First-principles data

Q: What does HSE06 give for Na4B3H12Br [P2/c]?
A: The theoretical energy band gap is 7.05 eV.